According to r²SCAN+rVV10, orthorhombic Sr₂ZnSbP in Cmc2₁ (remark: without LO-TO splitting) has a top zone-centre optical mode of 314 cm^-1. At the r²SCAN level, L10 FePd shows an elastic compliance sum S11 + S12 at 0 K of 4.42 1/TPa, a 0 K compliance matrix element S13 of -2.37 1/TPa and a 0 K compliance matrix element S33 of 6.42 1/TPa.